When orthorhombic BeYNdCaO5 in #33 (temperature: 300, mass of: Nd, mass: 88.9) is calculated with Boltzmann equation in the hybrid HSE06, with Nd's mass set to 88.9, the wave-like tunneling fraction of κL at room temperature from the HSE06 Boltzmann transport equation with one element's atomic mass altered is 16.28 %, the relative contribution of four-phonon processes to the scattering of heat-carrying modes at room temperature, from the HSE06 Boltzmann transport equation with the atomic mass of one element modified is 4.7 %, the phonon mean free path at 50% cumulative lattice thermal conductivity at room temperature (BTE, HSE06, one element's mass changed) is 28.5 nm, the a-axis phonon thermal conductivity κph at room temperature from HSE06 Boltzmann transport with one element's mass artificially changed is 3.97 W/(m K), the κph,b (300 K, HSE06 BTE, modified mass for one atomic species) is 3.36 W/(m K) and the lattice thermal conductivity along the c axis at room temperature (BTE, HSE06) with the atomic mass of one element altered is 4.21 W/(m K).